Computed values

1. IrAl (Pm-3m), Ar migration by the interstitial mechanism: r2SCAN+rVV10 on rescaled r2SCAN geometries (remark: not checked against measurements; the real crystal is probably full of vacancies, unlike this ideal one; the small cell strains the interstitial, raising its energy; the small cell strains the saddle, raising its energy) classical energy barrier to three-dimensional migration (no ZPE) 0.46 eV, energy barrier to diffusion in 3D with zero-point vibrational energy from r2SCAN 0.45 eV
2. tetragonal polymorph of HfO<sub>2</sub> (P42/nmc) with 3.12% of its cation sites taken by Ba and 3.12% by Mo, zero external stress, random alloy modelled by one Hf<sub>30</sub>BaMoO<sub>64</sub> SQS: r²SCAN (remark: not checked against measurements) pseudocubic lattice parameter, shortest axis 5.091 Å, pseudocubic lattice parameter b<sub>pc</sub>, with a<sub>pc</sub> ≤ b<sub>pc</sub> ≤ c<sub>pc</sub> 5.098 Å, pseudocubic long-axis length 5.255 Å
3. α-cristobalite SiO<sub>2</sub>(101) with 4.9 × 10¹⁴ F atoms per cm², ligand transfer F* + SiHCl(CH3)2 → H* + SiFCl(CH3)2, which hands H to a top Si atom (originally bonded to 3 O and 1 F), 1.63 nm² surface cell: transition-state theory on RPBE//r2SCAN+rVV10 (remark: r2SCAN+rVV10 missed its lab check on barriers) log10 of the reaction rate per free site (s⁻¹) from the gas at 1 Torr and 150 °C -24.2, log10 of the reaction rate per free site (s⁻¹) from the gas at 1 Torr and 250 °C -19.5, log10 of the reaction rate per free site (s⁻¹) from the gas at 1 Torr and 350 °C -16.3
4. Mo (molybdenum) (Im-3m), ordered alloy with La substituting for 1 of 16 Mo atoms, uncharged Mo<sub>15</sub>La ordered cell, symmetry Pm-3m, pulled along [100] under uniaxial stress: r²SCAN deformation energy ΔE at 1% strain in tension 1.8 meV atom⁻¹, deformation energy ΔE at 2.5% strain in tension 10.8 meV atom⁻¹, deformation energy ΔE at 5% strain in tension 41.1 meV atom⁻¹, deformation energy ΔE at 7.5% strain in tension 86.5 meV atom⁻¹, deformation energy ΔE at 8.8% strain in tension 113.3 meV atom⁻¹, deformation energy ΔE at 10% strain in tension 141.7 meV atom⁻¹
5. formation of O⁻ and neutral WCl<sub>4</sub>(thf) by DEA to WOCl<sub>4</sub>(thf) in the gas phase, thf: tetrahydrofuran: ωB97M-V//ωB97X-D3(BJ) (remark: not checked against measurements) 0 K thermochemical limit for the reaction 4.18 eV
6. tetragonal CuAl<sub>2</sub> (copper dialuminide) (I4/mcm), Re randomly substituted for Cu, 11.9 defects per 100 lattice sites, i.e. 36% of the Cu sublattice: GGA-PBEsol (remark: not fully relaxed) d<sub>min</sub>(Re–Re) 2.42 Å, closest Re···Cu contact 2.47 Å, closest Re···Al contact 2.48 Å, d<sub>min</sub>(Cu–Cu) 2.33 Å, closest Cu···Al contact 2.44 Å, d<sub>min</sub>(Al–Al) 2.67 Å
7. GaN (P63mc) with Cl on 2.78% of the N sites (1.2×10²¹ cm⁻³), periodic array of neutral dopants, at the undoped r2SCAN lattice, no spin-orbit coupling: LAK on r2SCAN geometries (remark: the same calculation in HSE06 missed its lab check) optical effective mass along the c axis (undoped host, rigid bands, same electron concentration) 0.554 m_0, rigid-band optical mass m*<sub>opt</sub> perpendicular to c of the undoped crystal at matched electron density 0.618 m_0
8. HfF4(100), ligand transfer F* + SiI4 → I* + SiFI3, which hands I to a top Hf atom (originally bonded to 6 F), 1.52 nm² cell: transition-state theory on r2SCAN+rVV10 (remark: this method missed its lab check on barriers) log10 of the reaction rate per free site (s⁻¹) from the gas at 1 Torr and 150 °C -4.0, log10 of the reaction rate per free site (s⁻¹) from the gas at 1 Torr and 250 °C -3.5, log10 of the reaction rate per free site (s⁻¹) from the gas at 1 Torr and 350 °C -3.0, log10 k (k in s⁻¹) at 150 °C, starting from the adsorbed state 1.4, log10 k (k in s⁻¹) at 250 °C, starting from the adsorbed state 3.4, log10 k (k in s⁻¹) at 350 °C, starting from the adsorbed state 4.8
9. Mo-for-Si substitutional defect at the coincidence heterointerface between C54 TiSi<sub>2</sub>(001) and Si-terminated 3C-SiC(111), solute on the Si sublattice 1.3 Å from the interface plane, one solute atom per 0.59 nm² of interface, 3:7 surface-cell coincidence, in-plane rotation of 10.7°, in-plane strains of 1.6% and 1% in SiC, a the shortest and c the longest lattice vector: r²SCAN (remark: not checked against measurements; an idealized interface, with no sites tried inside the SiC) E<sub>seg</sub> relative to a substitutional site in bulk TiSi<sub>2</sub> (negative if bound) -2.05 eV
10. crystalline AlP (F-43m) containing 6.25 C_P impurities per hundred P sites (1.5×10²¹ cm⁻³), periodically repeated neutral dopants, lattice constants fixed at the undoped r2SCAN values, no SOC: TASK on r2SCAN geometries (remark: the same calculation in HSE06 missed its lab check) hole Drude effective mass 0.665 m_0, plasma energy E<sub>p</sub> without background dielectric screening 1.78 eV
11. hydroxylated wurtzite ZnO(10-10), with 3.0 terminal OH, 3.0 bridging OH and 3.0 H2O per nm², F atom (in F6Mo; bonded to Mo, and to Zn of the surface; one of 3 alike) of reacted MoF6 (turned into F6MoO (with O from the slab, on Zn)), coverage 0.75 per nm²: r2SCAN+rVV10 (remark: other products may be lower) length of the F–Mo bond 2.04 Å, length of the F-Zn bond to the substrate 2.17 Å, height along the surface normal, measured from the adsorbate-free slab's topmost heavy atom 0.2 Å
12. gaseous MoH(EtCp)2: ωB97X-D3(BJ) electric dipole moment 0.25 D